| compound | symmetry | case | theory | remark | result |
|---|---|---|---|---|---|
| In<sub>4</sub>GaScAs<sub>6</sub> | Pmm2 | - | PBEsol | - | mean atomic volume 27 Å³ per atom |
| Sc<sub>6</sub>Ru<sub>3</sub>Pd<sub>2</sub> | Immm | - | SevenNet-l3i5 (machine-learned potential) | - | mean atomic volume 19 Å³ per atom |
| Sc<sub>5</sub>Ge<sub>3</sub> | P6<sub>3</sub>/mcm | +1.6% uniaxial strain parallel to [1-100] | HISS | - | density of states N(E) averaged over approximately E<sub>F</sub> ± 0.4 eV 0.400 states/eV per atom; energy relative to the unstrained structure 3.278 meV atom⁻¹; σ<sub>uniaxial</sub> (tensile > 0) 3.247 GPa |
| C<sub>6</sub>H<sub>12</sub>Se<sub>2</sub> | P-1 | - | LDA | doubtful | harmonic average of the effective mass of holes over crystal directions 4.106 m0 |